Computed values

When Ta-doped α-Ga₂O₃ (R-3c) with 6.25% of the Ga sites substituted (2.6×10²¹ cm⁻³) (periodic array of neutral dopants, at the undoped r2SCAN lattice, site symmetry 3) is calculated with r²SCAN (remark: not checked against measurements), the mean radius R1 of the first coordination shell of Ta is 2.079 Å, the minimum nearest-neighbour distance of Ta is 2.039 Å, the maximum nearest-neighbour distance of Ta is 2.118 Å, the Ta offset from the regular lattice position is 0.01 Å, the net magnetic moment per dopant is 1.69 μB and the average first-nearest-neighbor (1NN) distance at the host site prior to substitution is 1.999 Å.